SiH$_{3}$N(CH$_{3}$)$_{2}$(ads) → N(CH$_{3}$)$_{2}$(ads) + SiH$_{3}$(ads) on ScSi(010) (Sc/Si termination, cell axes c < a < b) by rev-vdW-DF2 (remark: the saddle has no imaginary mode on a rigid slab) => stretched N-Si bond length in the TS geometry (bond breaking) 2.76 Å, net atomic Bader charges summed over the adsorbate in the transition state -1.17 e, ZPE correction to the forward barrier -0.07 eV